Compound  Symmetry  Theory  net spin moment [Bohr magnetons per atom]
GaSi3C3N  Amm2  DFT-r2SCAN  0.00
TiBi2O5  #4  DFT-r2SCAN  0.00
V6Sr10O25  #174  DFT-r2SCAN  0.00
Ru3Y5  #130  DFT-r2SCAN  0.00
Al6Au3CuPd6Ni2  #8  DFT-r2SCAN  0.00
SnCs2TeS4  #140  r²SCAN+rVV10  0.00
Sc8Rb3S12  #164  DFT-r2SCAN  0.00
ScBiO4  #13  r²SCAN+rVV10  0.00